Calculations on rock-salt InAs (space group Fm-3m) (+0.8% biaxial strain in the (111) plane) with GFN1-xTB (tight binding) yield a min. optical phonon freq. at Γ (imag. as negative) of 204.7 cm^-1. Calculations on antifluorite magnesium plumbide (uniaxial [110] strain of +1%) with DFT (PBE) yield a min. optical phonon freq. at Γ (imag. as negative) of 160.7 cm^-1.